Simulation summary

dissociation Al(C2H5)(acac)* → Al(C2H5)* + acac* on the Al/Ru-terminated RuAl(110) surface, acac: acetylacetonate / rev-vdW-DF2 (remark: this method puts whole depositions too far uphill) / energy of reaction with all species adsorbed separately 0.57 eV
gaseous Ni(CO)3(N2), name: tricarbonyl(dinitrogen)nickel / binary-encounter-Bethe (BEB) theory on G0W0 levels//ωB97X-D3(BJ) (remark: not checked against measurements) / k_ion (Maxwellian electrons, kBT = 2 eV) 4.4e-16 m³/s / k_ion (Maxwellian electrons, kBT = 3 eV) 2.8e-15 m³/s / k_ion (Maxwellian electrons, kBT = 5 eV) 1.6e-14 m³/s / k_ion (Maxwellian electrons, kBT = 10 eV) 8.8e-14 m³/s
the aqueous oxidation of the Si-H bond of Si(SiH3)3-H (a cluster model of silicon) by H2O2, 2 further explicit waters, etchant at 1 mol/L, multistep oxidation / DLPNO-CCSD(T)/CBS//B3LYP-D4 plus ωB97M-V/SMD solvation (remark: this method missed its lab check; the change with temperature is unreliable) / log10 of the pseudo-first-order Eyring rate constant per bond in s⁻¹ at 80 °C and 1 mol/L etchant -9.7
Rh2Si in Pnma, No. 62, cleavage fracture on (100) planes, structure type: Co2Si, cell edges: b < a < c, plane spacing at cut: 0.72 Å, termination: Rh (both sides) / r²SCAN / number of broken bonds per unit area 58.9 per nm² / longitudinal elastic constant normal to the plane 244 GPa
SiC in F-43m, recoiling C atom, bonded to 4 Si, 184-atom cell at 0 K, kicked along [-0.2 -1 -0.57], 29° from pointing at a bonded neighbour, on a line that passes 0.9 Å from the Si atom 1.6 Å ahead, one trajectory after a recoil of 81 eV / r2SCAN molecular dynamics / number of carbon vacancies remaining 1 / number of silicon vacancies remaining 0.00 / number of displaced atoms remaining (interstitial, off-site or antisite) 2 / number of atoms relocated to another lattice site of their own species 0.00 / final displacement of the primary knock-on atom 4.6 Å
monoclinic (P21/c) HfO2 with Ca on 3.12% of the cation sites and W on 3.12% of the cation sites, stress-free, one quasi-random Hf30CaWO64 cell / HSE06 on r2SCAN+rVV10 geometries (remark: not checked against measurements) / HOMO energy relative to the polar Pca2_1 phase, anion-aligned 0.00 eV / E_CBM − E_CBM(polar Pca21 phase), aligned at the anions -0.13 eV
wurtzite AlN:Hf with 6.25% cation-site substitution and 2.08% of cation sites vacant for charge compensation, (0001) layer under equibiaxial strain of +1%, one Al44Hf3N48 special quasi-random cell, domain-wall-free polarity inversion through the h-BN-like layered structure / HSE06 on r2SCAN+rVV10 geometries / calculated band gap (at the transition state) 3.93 eV
WN in Pm-3m, No. 221, substitutional Cr impurity at the W site (CrW) / RPBE on r2SCAN geometries (remark: not checked against measurements) / Cr impurity formation energy, referenced to bulk Cr and bulk W 0.45 eV
bare MgO(100) surface, C atom (bonded to 3 F and C; C-F 1.32 to 1.37 Å, C-C 1.54 Å) of intact adsorbed hexafluoroacetylacetone (enol), adsorption density 0.71 nm⁻² / r2SCAN ΔSCF on r2SCAN+rVV10 geometries (remark: its lab check passed, but had no case like this; at best metastable, as a reacted form is lower; a bond of the surface opens; less sure, as electrons probably drifted into a level that the hole pulls down) / C 1s core-level binding energy (CLBE, from the surface's pre-adsorption vacuum level, aligned to one measured peak) 296.83 eV
AB-type thermal ALD process for Ni2Al3 on Al-terminated Ni2Al3(10-11) (A = Ni(iPr-amd)2, B = Al(CH3)3), doses: 10 Pa for 2 s then 100 Pa for 10 s, with 5 s purges, iPr-amd: N,N'-diisopropylacetamidinate / a mean-field microkinetic model on rev-vdW-DF2 (worse than guessing on published processes) (remark: this model missed its lab check; the precursor already loosens a ligand as it lands; the model has no sink for the precursor's carbon, so any that stays limits growth; saturation is unsure, as dense layers rebuild the surface; the cycles deposit an excess of the co-reactant's metal, with solid C favoured; the co-reactant alone keeps depositing its own metal) / net Al growth per cycle at 400 °C 3.7 atoms/nm² / net Ni growth per cycle at 400 °C 0.00 atoms/nm²
unpassivated (110) face of rutile-structured TiO2, ordered monolayer of the carboxylic acid C13H23F3O2 (R-COOH → RCOO* + H*, R = 12,12,12-trifluorododecyl, H* on a surface anion), areal density 3.92 nm⁻², 3-molecule supercell / rev-vdW-DF2 (remark: this kind of calculation missed its lab check; sensitive to the slab's thickness; not every molecule is bonded to the surface; protons moved, so the layer isn't quite the equation's product) / monolayer height, measured from the uncoated surface's highest atom to the molecules' highest atom with H omitted 14.6 Å
zinc-blende Si0.5Ge0.5, Mn interstitial defect (Mn_i), an ordered alloy, charge 0, spin 3/2, about C3v symmetry, nucleus: Si with 4 Ge at 2.38 to 2.43 Å and 1 Mn at 2.53 Å, 2.53 Å from the atom with the most spin / DD-PBE0 on HSE06 geometries (remark: the ground state is unsure; the isotropic part lacks core polarization) / Fermi-contact hyperfine coupling a for silicon-29 6.09 MHz / A_dip(²⁹Si) (A∥ = A_iso + 2A_dip) 1.15 MHz
Si0.5Ge0.5(001)/SiO2 heterostructure with the Si0.5Ge0.5 epitaxially strained to Si, O atom (bonded to 2 Si at 1.63 to 1.64 Å with an angle of 132°; 2.5 Å from the defect's centre; 2.8 Å into the amorphous SiO2 from the interface) at an O vacancy (charge 0; 2.7 Å into the amorphous SiO2 from the interface) in a stack / PBEsol ΔSCF on HSE06 geometries (remark: atoms' shifts narrowly missed their lab check; one small model of the interface; the alloy is an ordered stand-in) / XPS binding-energy shift of O 1s from the same atom's defect-free value -0.31 eV / initial-state O 1s binding energy shift relative to the same atom in the defect-free structure -0.05 eV / screening part of the defect-induced O 1s core-level shift (same atom, with vs. without the defect) -0.26 eV
a 4-layer stack of GaSe in AbbA BaaB AccA CaaC stacking, sites lettered from the bottom, anions in capitals / LDA (remark: not checked against measurements; the LDA lacks long-range dispersion) / interlayer E_bind (per interface) 8.82 meV Å⁻²
bare m-HfO2(001) surface, etch step Br2(g) → Br (on 1 Hf and 1 O) + Br (on 2 Hf), with the surface's Hf-O formed, and Hf-O parted (Br2 breaking its Br-Br bond), 1.06 nm² surface cell / rev-vdW-DF2//r2SCAN+rVV10 (remark: not checked against measurements; the surface is metastable, as it has a lower form) / energy of adsorption before the reaction step (negative if bound) -1.35 eV / reaction energy from the separated reactants to the product -1.15 eV
zircon-type ZrSiO4, Si monovacancy (VSi), charge 0, spin 1, about C1 symmetry, nucleus: Zr with 8 O at 2.03 to 2.46 Å, 3.39 Å from the atom with the most spin / PBEsol on HSE06 geometries (remark: a lower, rearranged state exists; the state is in doubt) / ⁹¹Zr nuclear quadrupole coupling constant (NQCC) -42.9 MHz / Voronoi spin population of the atom 0.011 electrons